Computed values

HfCl₄ adsorption complex on clean Nb(110), coverage 0.81 per nm², intact; rev-vdW-DF2 (remark: partly dissociated, with a bond stretched by over 18%; at best metastable, as a reacted form is lower in r2SCAN+rVV10); shortest Hf-Nb bond length between adsorbate and surface 2.77 Å